Within HSE06-D3(BJ)//r2SCAN+rVV10, the ligand transfer F* + SiBr4 → Br* + SiFBr3, which hands Br to a top In atom (originally bonded to 6 F) on InF$_3$(01$\bar{1}$2) slab (1.17 nm² supercell) (remark: not checked against measurements) is found to have an E$_{ads}$ of the reactant prior to reaction (more negative = stronger binding) of -0.55 eV, a ΔE (separated reactants → separated products) of -1.07 eV, a ΔE from separated reactants to adsorbed products, prior to desorption of -1.36 eV and an energy to desorb the gaseous product of 0.29 eV.
A complex of carbon at an interstitial site and a substitutional germanium impurity in c-elemental silicon (total magnetic moment 0 μB for q = 0 and 1 μB for q = -1) was studied in HSE06, where its mass-weighted displacement ΔQ between charge states 0 and -1 equals 1.83 amu^½ Å and its max. atomic displacement, 0/-1 equals 0.31 angstrom.